First-principles data

formula; space group; system; theory; remark; result
CaPt6B2; P-31m, #162; neutral calcium self-interstitial (Ca(i)), supercell size: 27 atoms, reference: pure elements; PBEsol; -; formation energy E_f -2.8 eV
Ta2NbP3; -; (10-10) film, about 10 Å thick ({11-20} on the underlying hexagonal axes), with Ti for the outermost Ta; HISS+SOC; -; density of states within about 0.2 eV of the Fermi energy 0.405 states/eV per atom
ordered Sn0.0625Ge0.5625Si0.375; R3m, #160; neutral missing germanium atom (VGe) (site 7 of 9), supercell size: 48 atoms, reference: pure elements; HSE06; doubtful: it includes the strain energy of another functional's geometry; formation energy E_f 3.2 eV
Au2Ag3Pd5Sn2; Cm, #8; -; HSE06; doubtful; AuAg4Sn–AuPd4Sn mixing energy (Amm2 endmembers as reference) -20.90 meV per atom